DFT results

[r2SCAN+D4] trigonal InGa2N2As (space group P3m1), neutral arsenic antisite on the indium site (site 1 of 2), 48-atom supercell, elemental reference states (remark: doubtful): E_form = 2.98 eV
[DFT-r2SCAN] tetragonal MgZr2Mo (space group P4/mmm), neutral molybdenum antisite on the magnesium site, 32-atom supercell, elemental reference states: E_form = 0.72 eV
[DFT-PBEsol] tetragonal PtCu8 (space group I4/mmm), neutral copper vacancy (next to 11 Cu and 1 Pt), Cu-rich limit, 27-atom supercell: E_form = 1.36 eV
[BEEF-vdW] cubic NaSrAs (space group F-43m), neutral sodium vacancy, 24-atom supercell, elemental reference states: E_form = 1.81 eV